Simulation summary

Mg<sub>2</sub>Cd<sub>2</sub>Se<sub>3</sub>Te (P3m1) by PET-MAD-S 1.6 (machine-learned potential) => bulk modulus K 45 GPa